First-principles data

chromium phosphorus tetrasulfide (CrPS<sub>4</sub>), atomically thin sheet by HSE03 => E<sub>vac</sub> − E<sub>CBM</sub> 4.52 eV
SnSSe, atomically thin sheet by PBE (remark: doubtful) => E<sub>vac</sub> − E<sub>CBM</sub> 5.43 eV
MoWSeS<sub>2</sub>Te, atomically thin sheet by PBEsol (remark: doubtful) => E<sub>vac</sub> − E<sub>CBM</sub> 4.50 eV
CdSeMoO<sub>6</sub>, atomically thin sheet, in-plane strain: +0.5%, biaxial by revTPSS => E<sub>vac</sub> − E<sub>CBM</sub> 4.99 eV